Computed values

crystal	symmetry	theory	result
Ca5Sb3F	I4/mcm	r2SCAN+rVV10	Ca phonon band center 163 cm^-1; Sb phonon band center 100 cm^-1; F phonon band center 254 cm^-1
W3MoSe6S2	P3m1	r2SCAN+rVV10	W phonon band center 168 cm^-1; Mo phonon band center 238 cm^-1; Se phonon band center 201 cm^-1; S phonon band center 324 cm^-1